Calculated properties

rutile TiO2 with 2 Al for Ti and 1 O vacancy in 16 formula units, lowest arrangement found, (110) film strained 50% of the way to the lattice of IrO2, space group Cm; HSE06 on r2SCAN+rVV10 geometries (remark: not checked against measurements; the rutile cell can't hold a distortion that may lower it; for one orientation of the dopants); calculated band gap: 3.58 eV